First-principles data

Crystal	Symmetry	System	Functional	Remark	CBM effective mass [m_e]	experiment
Li<sub>2</sub>W<sub>2</sub>O<sub>7</sub>	P-1, no. 2	+1% (001) biaxial strain	GLLB-SC	doubtful	4.01	-
BaGeO<sub>2</sub>	-	ultrathin sheet	WC	doubtful: the pseudopotential, basis or grid may have caused an error	1.35	-
Ge<sub>2</sub>BiAsTe<sub>5</sub>	P3m1, no. 156	-	r2SCAN+rVV10	-	0.11	-
LuYO<sub>3</sub>	P3m1, no. 156	-	mBJ	-	1.06	-
spinel CoRh<sub>2</sub>O<sub>4</sub>	-	+1% (001) biaxial strain	GGA-PBEsol	doubtful: the gap is so narrow that the bands may be inverted	0.36	-
ScCu2InO4	P-3m1	-	GGA-PBEsol	-	0.49	-
In<sub>8</sub>Te<sub>3</sub>Se<sub>3</sub>S<sub>2</sub>	Pm, no. 6	-	PBE+D3(BJ)	-	0.08	-
Hf<sub>2</sub>ZrSiO<sub>8</sub>	I-4m2, no. 119	-	LAK	-	0.63	-
SnSi<sub>2</sub>C<sub>3</sub>	Cm, no. 8	-	GGA-PBE	-	0.32	-
YScIn<sub>2</sub>N<sub>4</sub>	Pmm2, no. 25	+1.6% uniaxial strain parallel to [100]	mBJ	-	0.26	-
Sb<sub>2</sub>Ge<sub>3</sub>O<sub>9</sub>	-	ultrathin sheet, uniaxial ΔL/L<sub>0</sub> = +0.5% along the in-plane direction orthogonal to a shortest lattice vector	GGA-PBEsol	-	5.43	-
AlB3P4	P-43m	-	GFN1-xTB (tight binding)	-	0.10	-
Sc<sub>5</sub>InN<sub>6</sub>	P2/m, no. 10	+2.4% (001) biaxial strain	r²SCAN	-	0.33	-
SnGe<sub>3</sub>O<sub>8</sub>	Cmmm, no. 65	-	WC	-	0.18	-
SnSe	-	sheet, +2% biaxial strain in its plane	GLLB-SC	doubtful	0.17	-
willemite-II Si<sub>3</sub>N<sub>4</sub>	I-43d, no. 220	+2.4% uniaxial strain parallel to [111]	GLLB-SC	doubtful	0.37	Si3N4 (amorphous): electron mass 0.5 m_e (film, approximate value)